Computed values

When ordered Sn₀.₁₂₅Ge₀.₁₂₅Si₀.₇₅ in P3m1, #156 (periodic 1/1 multilayer) is calculated with PBE, the average volume per atom is 22.5 Å^3/atom.
We ran PBE+D3(BJ) on TaNbS₂Se₂ in P3m1, #156 (periodic 2/2 multilayer) and found that its crystallographic density D_x is 7.042 g/cm³, its mean nearest-neighbour distance is 2.529 Å, its cell parameter a is 3.360 Å, its c is 23.93 Å, its average distance from Nb to its 6 nearest neighbors is 2.529 Å and its average distance from Ta to its 6 nearest neighbors is 2.531 Å.
When a sheet of SnS2 (two layers, parallel, S over Sn) is calculated with revPBE+D3, the E_vac − E_CBM is 5.30 eV.
When a sheet of GeScSbSe4 is calculated with PBE+D3(BJ) (remark: doubtful), the ionisation energy is 4.93 eV.
We ran AM05 on B2 cesium iodide and found that its m_h* (harmonic average over directions) is 1.003 m_e.
When CoCu in P4/mmm (1 + 1 superlattice) is calculated with EAM (force field), the bulk modulus is 147 GPa.
When GaAlP2 in P-4m2 is calculated with PBE, the average volume per atom is 20.9 Å^3/atom.
We ran rev-vdW-DF2 on a nanosheet of SnSSe and found that its calculated direct band gap is 1.336 eV.
We ran PBEsol on ordered CdS₀.₅Te₀.₅ in P4̄m2, #115 and found that its cell parameter a is 4.371 Å, its c is 6.136 Å, its crystallographic density D_x is 5.445 g/cm³, its mean nearest-neighbour distance is 2.621 Å and its average distance from Te to its 4 nearest neighbors is 2.781 Å.
When NiPd in P-6m2 (1 + 1 superlattice) is calculated with PBE (remark: doubtful), the net magnetization is 0.54 μB/atom.
We ran PET-OMAD-S+D3(BJ) (machine-learned potential) on a nanosheet of Y₂Te₂Se (2L, θ = 180°, Te atop Y) and found that its binding energy per unit area between the two layers is 0.612 J m⁻².
We ran PBEsol on HfTiSi2C4 in P3m1 (2 + 2 superlattice) and found that its crystallographic density D_x is 5.574 g/cm³, its mean nearest-neighbour distance is 1.950 Å, its cell parameter a is 3.231 Å, its c is 21.79 Å, its average distance from Ti to its 4 nearest neighbors is 2.022 Å and its average distance from Hf to its 4 nearest neighbors is 2.119 Å.
When a nanosheet of ordered In₀.₅Ga₀.₅O (2L, θ = 180°, O atop In) is calculated with PBE+D3(BJ) (remark: doubtful), the electron work function is 7.01 eV.
We ran PBEsol on Mg₂Cu₂SnSb in Pmn2₁, #31 (periodic 2/2 multilayer) and found that its density of states within about 0.4 eV of the Fermi energy is 0.261 states/eV per atom.
When a nanosheet of GeBi₂Te₄ (2L, θ = 180°, Te atop Bi) is calculated with r2SCAN (remark: doubtful), the ionisation energy is 4.23 eV.
We ran PBE on Mg3Zn3S4Se2 in R3 (1 + 1 superlattice) and found that its electron band mass is 0.17 m_e.